Computed values

Within DFT-r2SCAN, dilute-limit As incorporation in CoNi3Si4 [P21/m, No. 11] is found to have an arsenic heat of solution of 0.30 eV, a solution energy of As referenced to its chemical potential at saturation of 0.46 eV, a change in crystal volume on incorporating a single arsenic impurity of 3.5 Å³ and an enthalpy of solution at saturation relative to that from the pure element of 0.17 eV.
Dilute-limit As incorporation in CoNiSi2 [P21, No. 4] was studied in DFT-PBEsol, where its arsenic heat of solution equals 1.19 eV, its solution energy of As referenced to its chemical potential at saturation equals 1.34 eV, its change in crystal volume on incorporating a single arsenic impurity equals 3.8 Å³ and its enthalpy of solution at saturation relative to that from the pure element equals 0.15 eV.